Computed values

1. amorphous La2O3 on amorphous HfO2, O atom (bonded to 4 La at 2.37 to 2.52 Å; 2.7 Å from the defect's centre; 3.1 Å into the amorphous La2O3 from the interface) at an O vacancy (charge +1; spin moment 1 μB; 3.5 Å into the amorphous La2O3 from the interface) in a stack: PBEsol ΔSCF on HSE06 geometries (remark: atoms' shifts narrowly missed their lab check; one small model of the interface) initial-state (IS) core-level shift ΔEIS of O 1s, with the mean binding energy inside the defect-free amorphous La2O3 taken as zero 0.30 eV, final-state contribution to the O 1s core-level shift relative to the mean line inside defect-free amorphous La2O3 -0.06 eV
2. 8-formula-unit BaZrO3 perovskite supercell with 1 C substituted for Zr, R3m phase, no external stress: DD-PBE0 on r²SCAN+rVV10 geometries (remark: not checked against measurements; its symmetry isn't settled) calculated bandgap 5.36 eV